[r²SCAN+rVV10] a free-standing (111) film of 5 cation layers cut from monoclinic (P21/c) ZrO2, with 6 H2O taken up on each face per 49 Å² cell (remark: not checked against measurements): surface relaxation of the metal-layer spacing d_1,2 compared with the bulk crystal (first layer outermost, mean of both surfaces) = 0.1 %, surface relaxation of the metal-layer spacing d_2,3 compared with the bulk crystal (first layer outermost, mean of both surfaces) = 0.4 %
[r²SCAN+rVV10] unsupported (110) nanosheet comprising 6 cationic layers of t-HfO2 (P42/nmc), Miller indices based on a 3.6 × 3.6 × 5.2 Å unit cell, each surface carrying 2 extra O in peroxide form per 26 Å² cell (remark: not checked against measurements): surface relaxation of the metal-layer spacing d_1,2 compared with the bulk crystal (first layer outermost, mean of both surfaces) = -0.7 %, surface relaxation of the metal-layer spacing d_2,3 compared with the bulk crystal (first layer outermost, mean of both surfaces) = 0.1 %, surface relaxation of the metal-layer spacing d_3,4 compared with the bulk crystal (first layer outermost, mean of both surfaces) = 0.1 %
[r²SCAN+rVV10] vacuum-separated Hf0.5Zr0.5O2 (111) slab containing 2 cation planes and constructed from the non-centrosymmetric orthorhombic structure (space group Pca2_1), polar axis: c, cation order: alternating Hf/Zr planes, in-plane lattice: relaxed, areas: as cut, adsorbates: none, face labels: by as-cut polarization (remark: this method missed its lab check; the film left that phase as it relaxed, and what it became depends on the search): percentage change from bulk in the separation of cation layers 1 and 2 (labelled from the positively polarised face) = 8.1 %